Simulation summary

As on Si's site next to As on Si's site in alpha-quartz SiO2 (space group P3221) (charge +1, spin 1/2, about C1 symmetry, nucleus: O with 1 Si at 1.64 Å and 1 As at 1.71 Å, 1.71 Å from the atom with the most spin) was studied in hybrid DFT (HSE06) (remark: this charge is never the stable one), where its atomic p spin population ρ_p (PAW sphere) equals 0.028 electrons. Within hybrid DFT (HSE06), P on Si's site next to interstitial H in beta-Si3N4 (space group P63/m) (charge -1, spin 1/2, about C1 symmetry, nucleus: N with 3 Si at 1.72 to 1.74 Å, 3.0 Å from the atom with the most spin) (remark: this charge is never the stable one) is found to have an atomic p spin population ρ_p (PAW sphere) of 0.021 electrons.